scalar-relativistic r2SCAN predicts that an isolated Zn⁰–Hf⁰ atom pair (lowest-energy electronic state found) has an E(next) − E(lowest) for the electron configurations found at R = 0.35 Å of 0.48 eV, an E(next) − E(lowest) for the electron configurations found at R = 0.6 Å of 0.73 eV, an E(next) − E(lowest) for the electron configurations found at R = 0.9 Å of 0.91 eV, an E(next) − E(lowest) for the electron configurations found at R = 1 Å of 0.49 eV, an E(next) − E(lowest) for the electron configurations found at R = 1.1 Å of 0.05 eV and an E(next) − E(lowest) for the electron configurations found at R = 1.2 Å of 0.30 eV.
scalar-relativistic r2SCAN predicts that an isolated Se⁰–Pd⁰ atom pair (lowest-energy electronic state found) (remark: the basis may hold a barely bound electron too tightly) has an E(next) − E(lowest) for the electron configurations found at R = 0.35 Å of 0.83 eV.
scalar-relativistic r2SCAN predicts that an isolated pair of neutral Cl and Au atoms (lowest electronic state found) has an E(next) − E(lowest) for the electron configurations found at R = 0.3 Å of 0.84 eV, an E(next) − E(lowest) for the electron configurations found at R = 0.35 Å of 0.67 eV, an E(next) − E(lowest) for the electron configurations found at R = 0.4 Å of 0.59 eV, an E(next) − E(lowest) for the electron configurations found at R = 0.45 Å of 0.88 eV, an E(next) − E(lowest) for the electron configurations found at R = 0.5 Å of 0.97 eV and an E(next) − E(lowest) for the electron configurations found at R = 0.7 Å of 0.65 eV.
scalar-relativistic r2SCAN gives an isolated Fe⁰–Re⁰ atom pair (lowest-energy electronic state found) an E(next) − E(lowest) for the electron configurations found at R = 0.4 Å of 0.41 eV, an E(next) − E(lowest) for the electron configurations found at R = 0.45 Å of 0.13 eV, an E(next) − E(lowest) for the electron configurations found at R = 0.5 Å of 0.31 eV, an E(next) − E(lowest) for the electron configurations found at R = 0.6 Å of 0.68 eV, an E(next) − E(lowest) for the electron configurations found at R = 0.7 Å of 0.12 eV and an E(next) − E(lowest) for the electron configurations found at R = 0.8 Å of 0.13 eV.
scalar-relativistic r2SCAN gives an isolated Se⁰–W⁰ atom pair (lowest-energy electronic state found) an E(next) − E(lowest) for the electron configurations found at R = 1.4 Å of 0.86 eV, an E(next) − E(lowest) for the electron configurations found at R = 1.5 Å of 0.85 eV, an E(next) − E(lowest) for the electron configurations found at R = 1.6 Å of 0.86 eV, an E(next) − E(lowest) for the electron configurations found at R = 1.8 Å of 0.48 eV, an E(next) − E(lowest) for the electron configurations found at R = 2 Å of 0.02 eV and an E(next) − E(lowest) for the electron configurations found at R = 2.2 Å of 0.42 eV.
scalar-relativistic r2SCAN predicts that an isolated pair of neutral Y and Ir atoms (lowest electronic state found) has an E(next) − E(lowest) for the electron configurations found at R = 0.8 Å of 0.22 eV, an E(next) − E(lowest) for the electron configurations found at R = 0.9 Å of 0.77 eV, an E(next) − E(lowest) for the electron configurations found at R = 1 Å of 0.94 eV, an E(next) − E(lowest) for the electron configurations found at R = 1.1 Å of 0.94 eV, an E(next) − E(lowest) for the electron configurations found at R = 1.2 Å of 0.93 eV and an E(next) − E(lowest) for the electron configurations found at R = 1.3 Å of 0.97 eV.
scalar-relativistic r2SCAN gives an isolated Y⁰–Os⁰ atom pair (lowest-energy electronic state found) an E(next) − E(lowest) for the electron configurations found at R = 0.35 Å of 0.12 eV, an E(next) − E(lowest) for the electron configurations found at R = 0.4 Å of 0.95 eV, an E(next) − E(lowest) for the electron configurations found at R = 0.45 Å of 0.30 eV, an E(next) − E(lowest) for the electron configurations found at R = 0.5 Å of 0.20 eV, an E(next) − E(lowest) for the electron configurations found at R = 0.6 Å of 0.48 eV and an E(next) − E(lowest) for the electron configurations found at R = 0.7 Å of 0.72 eV.
scalar-relativistic r2SCAN gives an isolated I⁰–Ta⁰ atom pair (lowest-energy electronic state found) an E(next) − E(lowest) for the electron configurations found at R = 1.8 Å of 0.36 eV, an E(next) − E(lowest) for the electron configurations found at R = 2 Å of 0.04 eV, an E(next) − E(lowest) for the electron configurations found at R = 2.2 Å of 0.28 eV and an E(next) − E(lowest) for the electron configurations found at R = 2.4 Å of 0.19 eV.
scalar-relativistic r2SCAN gives an isolated Y⁰–Cd⁰ atom pair (lowest-energy electronic state found) an E(next) − E(lowest) for the electron configurations found at R = 1.3 Å of 0.43 eV, an E(next) − E(lowest) for the electron configurations found at R = 1.4 Å of 0.24 eV, an E(next) − E(lowest) for the electron configurations found at R = 1.5 Å of 0.08 eV, an E(next) − E(lowest) for the electron configurations found at R = 1.6 Å of 0.13 eV, an E(next) − E(lowest) for the electron configurations found at R = 1.8 Å of 0.49 eV and an E(next) − E(lowest) for the electron configurations found at R = 2 Å of 0.63 eV.
scalar-relativistic r2SCAN gives an isolated Cu⁰–In⁰ atom pair (lowest-energy electronic state found) an E(next) − E(lowest) for the electron configurations found at R = 0.45 Å of 0.13 eV, an E(next) − E(lowest) for the electron configurations found at R = 0.8 Å of 0.67 eV, an E(next) − E(lowest) for the electron configurations found at R = 0.9 Å of 0.43 eV, an E(next) − E(lowest) for the electron configurations found at R = 1.1 Å of 0.90 eV, an E(next) − E(lowest) for the electron configurations found at R = 1.2 Å of 0.19 eV and an E(next) − E(lowest) for the electron configurations found at R = 1.3 Å of 0.30 eV.
scalar-relativistic r2SCAN gives an isolated Lu⁰–Tl⁰ atom pair (lowest-energy electronic state found) an E(next) − E(lowest) for the electron configurations found at R = 1 Å of 0.06 eV, an E(next) − E(lowest) for the electron configurations found at R = 1.1 Å of 0.07 eV, an E(next) − E(lowest) for the electron configurations found at R = 1.2 Å of 0.13 eV, an E(next) − E(lowest) for the electron configurations found at R = 1.3 Å of 0.21 eV, an E(next) − E(lowest) for the electron configurations found at R = 1.4 Å of 0.19 eV and an E(next) − E(lowest) for the electron configurations found at R = 1.5 Å of 0.04 eV.
scalar-relativistic r2SCAN predicts that an isolated He⁰–Ar⁰ atom pair (lowest-energy electronic state found) has an E(next) − E(lowest) for the electron configurations found at R = 0.8 Å of 0.34 eV and an E(next) − E(lowest) for the electron configurations found at R = 0.9 Å of 0.65 eV.
scalar-relativistic r2SCAN gives an isolated He⁰–Sn⁰ atom pair (lowest-energy electronic state found) an E(next) − E(lowest) for the electron configurations found at R = 0.1 Å of 0.59 eV, an E(next) − E(lowest) for the electron configurations found at R = 0.125 Å of 0.68 eV, an E(next) − E(lowest) for the electron configurations found at R = 0.15 Å of 0.70 eV, an E(next) − E(lowest) for the electron configurations found at R = 0.2 Å of 0.86 eV, an E(next) − E(lowest) for the electron configurations found at R = 2.2 Å of 0.86 eV and an E(next) − E(lowest) for the electron configurations found at R = 2.4 Å of 0.55 eV.
scalar-relativistic r2SCAN gives an isolated K⁰–Sr⁰ atom pair (lowest-energy electronic state found) an E(next) − E(lowest) for the electron configurations found at R = 0.25 Å of 0.98 eV, an E(next) − E(lowest) for the electron configurations found at R = 0.3 Å of 0.96 eV, an E(next) − E(lowest) for the electron configurations found at R = 0.35 Å of 0.42 eV, an E(next) − E(lowest) for the electron configurations found at R = 0.6 Å of 0.90 eV, an E(next) − E(lowest) for the electron configurations found at R = 0.7 Å of 0.11 eV and an E(next) − E(lowest) for the electron configurations found at R = 0.8 Å of 0.43 eV.
scalar-relativistic r2SCAN gives an isolated pair of neutral Mg and Ta atoms (lowest electronic state found) an E(next) − E(lowest) for the electron configurations found at R = 0.25 Å of 0.47 eV, an E(next) − E(lowest) for the electron configurations found at R = 0.3 Å of 0.17 eV, an E(next) − E(lowest) for the electron configurations found at R = 0.35 Å of 0.64 eV, an E(next) − E(lowest) for the electron configurations found at R = 0.6 Å of 0.01 eV, an E(next) − E(lowest) for the electron configurations found at R = 0.7 Å of 0.63 eV and an E(next) − E(lowest) for the electron configurations found at R = 0.8 Å of 0.23 eV.
scalar-relativistic r2SCAN gives an isolated Fe⁰–I⁰ atom pair (lowest-energy electronic state found) an E(next) − E(lowest) for the electron configurations found at R = 1.4 Å of 0.78 eV, an E(next) − E(lowest) for the electron configurations found at R = 1.5 Å of 0.85 eV, an E(next) − E(lowest) for the electron configurations found at R = 1.6 Å of 0.74 eV, an E(next) − E(lowest) for the electron configurations found at R = 1.8 Å of 0.49 eV, an E(next) − E(lowest) for the electron configurations found at R = 2 Å of 0.35 eV and an E(next) − E(lowest) for the electron configurations found at R = 2.2 Å of 0.27 eV.
scalar-relativistic r2SCAN predicts that an isolated Sn⁰–Hf⁰ atom pair (lowest-energy electronic state found) has an E(next) − E(lowest) for the electron configurations found at R = 0.4 Å of 0.16 eV, an E(next) − E(lowest) for the electron configurations found at R = 0.45 Å of 0.02 eV, an E(next) − E(lowest) for the electron configurations found at R = 0.5 Å of 0.32 eV, an E(next) − E(lowest) for the electron configurations found at R = 0.6 Å of 0.17 eV, an E(next) − E(lowest) for the electron configurations found at R = 0.7 Å of 0.42 eV and an E(next) − E(lowest) for the electron configurations found at R = 0.9 Å of 0.01 eV.
scalar-relativistic r2SCAN predicts that an isolated Ne⁰–Lu⁰ atom pair (lowest-energy electronic state found) has an E(next) − E(lowest) for the electron configurations found at R = 2.2 Å of 0.05 eV, an E(next) − E(lowest) for the electron configurations found at R = 2.4 Å of 0.01 eV, an E(next) − E(lowest) for the electron configurations found at R = 2.6 Å of 0.04 eV, an E(next) − E(lowest) for the electron configurations found at R = 2.8 Å of 0.05 eV, an E(next) − E(lowest) for the electron configurations found at R = 3 Å of 0.04 eV and an E(next) − E(lowest) for the electron configurations found at R = 3.25 Å of 0.03 eV.
scalar-relativistic r2SCAN predicts that an isolated pair of neutral Be and K atoms (lowest electronic state found) has an E(next) − E(lowest) for the electron configurations found at R = 0.1 Å of 0.09 eV, an E(next) − E(lowest) for the electron configurations found at R = 0.3 Å of 0.78 eV, an E(next) − E(lowest) for the electron configurations found at R = 0.35 Å of 0.50 eV, an E(next) − E(lowest) for the electron configurations found at R = 0.4 Å of 0.45 eV, an E(next) − E(lowest) for the electron configurations found at R = 0.45 Å of 0.63 eV and an E(next) − E(lowest) for the electron configurations found at R = 0.7 Å of 0.41 eV.
scalar-relativistic r2SCAN gives an isolated Ne⁰–Cl⁰ atom pair (lowest-energy electronic state found) an E(next) − E(lowest) for the electron configurations found at R = 0.125 Å of 1 eV, an E(next) − E(lowest) for the electron configurations found at R = 0.15 Å of 0.37 eV, an E(next) − E(lowest) for the electron configurations found at R = 0.2 Å of 0.17 eV, an E(next) − E(lowest) for the electron configurations found at R = 0.25 Å of 0.48 eV, an E(next) − E(lowest) for the electron configurations found at R = 0.3 Å of 0.75 eV and an E(next) − E(lowest) for the electron configurations found at R = 0.35 Å of 0.07 eV.
scalar-relativistic r2SCAN gives an isolated P⁰–Ga⁰ atom pair (lowest-energy electronic state found) an E(next) − E(lowest) for the electron configurations found at R = 0.4 Å of 0.23 eV, an E(next) − E(lowest) for the electron configurations found at R = 0.45 Å of 0.12 eV, an E(next) − E(lowest) for the electron configurations found at R = 1.6 Å of 0.85 eV, an E(next) − E(lowest) for the electron configurations found at R = 1.8 Å of 0.02 eV and an E(next) − E(lowest) for the electron configurations found at R = 2 Å of 0.64 eV.
scalar-relativistic r2SCAN predicts that an isolated F⁰–Zr⁰ atom pair (lowest-energy electronic state found) has an E(next) − E(lowest) for the electron configurations found at R = 1.2 Å of 0.09 eV, an E(next) − E(lowest) for the electron configurations found at R = 1.3 Å of 0.02 eV, an E(next) − E(lowest) for the electron configurations found at R = 1.4 Å of 0.04 eV and an E(next) − E(lowest) for the electron configurations found at R = 1.6 Å of 0.07 eV.
scalar-relativistic r2SCAN gives an isolated Ti⁰–Se⁰ atom pair (lowest-energy electronic state found) an E(next) − E(lowest) for the electron configurations found at R = 0.9 Å of 0.38 eV, an E(next) − E(lowest) for the electron configurations found at R = 1 Å of 0.17 eV, an E(next) − E(lowest) for the electron configurations found at R = 1.1 Å of 0.26 eV, an E(next) − E(lowest) for the electron configurations found at R = 1.2 Å of 0.57 eV, an E(next) − E(lowest) for the electron configurations found at R = 1.3 Å of 0.36 eV and an E(next) − E(lowest) for the electron configurations found at R = 1.4 Å of 0.61 eV.
scalar-relativistic r2SCAN gives an isolated Be⁰–Kr⁰ atom pair (lowest-energy electronic state found) an E(next) − E(lowest) for the electron configurations found at R = 1.8 Å of 0.63 eV and an E(next) − E(lowest) for the electron configurations found at R = 2 Å of 0.84 eV.